Cu substituting for one Si atom at a depth of 0.5 Å in Si-terminated tetragonal MoSi2(112)
functional: RPBE on rescaled rev-vdW-DF2 geometries
remark: the same calculation in rev-vdW-DF2 missed its lab check on pure metals
substitutional energy of Cu at the Si site (μ_Cu and μ_Si from the pure solids): 0.36 eV
energy of the impurity at this site relative to the same kind of site 4.4 Å deep (negative means more stable here): -1.36 eV

substitutional F at the Ti site 4.6 Å below the Si/Ti-terminated C54-TiSi2(131) surface, fluorine atom shifts off its nominal site on relaxing, crystal axes a < b < c
functional: BEEF-vdW on rescaled rev-vdW-DF2 geometries
remark: the same calculation in rev-vdW-DF2 missed its lab check on pure metals; a host atom moved far off its site
F_Ti defect formation energy with chemical potentials fixed by gas-phase HF minus ½ H2 for F and the elemental solid for Ti: 4.43 eV

Ni/Si-terminated NiSi(111) with one Ni atom 4.0 Å below the surface replaced by Ti, b < a < c setting
functional: rev-vdW-DF2
remark: this method missed its lab check on pure metals
formation energy of substitutional Ti on the Ni site, referenced to solid Ti and ferromagnetic solid Ni: 1.12 eV

Ru(0001) with one top-layer Ru atom replaced by Si
functional: r²SCAN+rVV10 on rescaled rev-vdW-DF2 geometries
remark: the same calculation in rev-vdW-DF2 missed its lab check on pure metals
substitutional energy of Si at the Ru site (μ_Si and μ_Ru from the pure solids): -1.71 eV
energy of the impurity at this site relative to the same kind of site 4.2 Å deep (negative means more stable here): -1.36 eV